compound	space group	system	method	remark	Mo 3d BE shift referenced to the molybdenum-on-indium defect with charge +3 [eV]
bixbyite In2O3	#206	Ga–Mo complex (GaIn–MoIn), charge +3, on the In site with 6 O at 2.13 to 2.23 Å, atom: Mo with 6 O at 1.81 to 2.17 Å, part of the defect	HSE06 ΔSCF on r²SCAN geometries	such values missed their lab check, which had only other elements	-0.11